DFT results

Formula, Symmetry, Method, Remark, Formation enthalpy [eV/atom]
Cr2SbP2, P63/mmc, rev-vdW-DF2, -, 0.08
TiPBr, P3m1, PBE, doubtful: it includes the strain energy of another functional's geometry, -0.84